At the r²SCAN level, Sr2ZnMoO6 in Fm-3m (no spin) shows a shear modulus of 72.6 GPa and a Young's modulus of 188 GPa.